Calculated properties

formula  system  theory  remark  result
methylated a-SiO2 slab modeling SiOCH, bearing 2.8 Si-CH3 groups and 1.4 OH groups per nm²  tetrakis(dimethylamido)molybdenum adsorbed, 1.45 nm² supercell  r²SCAN+rVV10  one patch of a glass that a learned potential made; the slab may have a lower form  difference in cell dipole moment, after minus before adsorption (positive if its positive end points outward) 0.41 e Å; ZPE correction to the adsorption energy 0.03 eV; ΔS_ads^harm at 250 °C, 1 bar -202 J/(mol K)
adsorbate-free Si(100) with p(2×2) dimer buckling  methylsilane adsorbed, 1.18 nm² supercell  r²SCAN+rVV10  -  difference in cell dipole moment, after minus before adsorption (positive if its positive end points outward) 0.40 e Å; ZPE correction to the adsorption energy 0.02 eV; ΔS_ads^harm at 250 °C, 1 bar -140 J/(mol K)
bare W(110) slab  H2O adsorbed on a full inhibitor layer of methoxytrimethylsilane (bound by SiMe3(OMe) → SiC4H11O* + ½ H2; 2.7 per nm²), 1.48 nm² supercell  r²SCAN+rVV10  some of the layer's molecules broke further as it was packed  difference in cell dipole moment, after minus before adsorption (positive if its positive end points outward) 0.05 e Å; ΔΦ_ads -0.07 eV; ZPE correction to the adsorption energy 0.08 eV; ΔS_ads^harm at 250 °C, 1 bar -146 J/(mol K)
amorphous Si3N4, surface groups: 4.3 NH2/nm² + 4.3 NH/nm²  tetrakis(dimethylamido)molybdenum adsorbed, 1.16 nm² supercell  r²SCAN+rVV10  one patch of a glass that a learned potential made; the reference surface relaxed to a lower form; the slab has a lower form  difference in cell dipole moment, after minus before adsorption (positive if its positive end points outward) 0.03 e Å; ZPE correction to the adsorption energy 0.03 eV; ΔS_ads^harm at 250 °C, 1 bar -204 J/(mol K)
bare Mo(110)  H2O adsorbed on a full inhibitor layer of bis(dimethylamino)dimethylsilane (bound by SiMe2(NMe2)2 → SiC6H17N2* + ½ H2; 2.0 per nm²), 1.54 nm² cell  r²SCAN+rVV10  includes a rearrangement of the surface  difference in cell dipole moment, after minus before adsorption (positive if its positive end points outward) 0.13 e Å; ΔΦ_ads -0.15 eV; ZPE correction to the adsorption energy 0.09 eV; ΔS_ads^harm at 250 °C, 1 bar -167 J/(mol K)
(3 NH2 + 1 NH3) per 4 top Al atoms on AlN(0001)  tetrakis(dimethylamido)hafnium adsorbed, 1.00 nm² supercell  r²SCAN+rVV10  the polar slab has an unscreened field  difference in cell dipole moment, after minus before adsorption (positive if its positive end points outward) -0.08 e Å; ZPE correction to the adsorption energy 0.05 eV; ΔS_ads^harm at 250 °C, 1 bar -230 J/(mol K)
bare Cu(111)  tetrakis(dimethylamido)titanium adsorbed, 0.88 nm² cell  r²SCAN+rVV10  crowded by its periodic images  difference in cell dipole moment, after minus before adsorption (positive if its positive end points outward) 0.93 e Å; ΔΦ_ads -1.90 eV; ZPE correction to the adsorption energy 0.07 eV; ΔS_ads^harm at 250 °C, 1 bar -261 J/(mol K)
pristine (100) surface of TiN  Si2Cl6 adsorbed, 1.16 nm² supercell  r²SCAN+rVV10  the adsorbed molecule has a nearly broken bond  difference in cell dipole moment, after minus before adsorption (positive if its positive end points outward) -1.29 e Å; ΔΦ_ads 1.95 eV; ZPE correction to the adsorption energy -0.04 eV; ΔS_ads^harm at 250 °C, 1 bar -188 J/(mol K)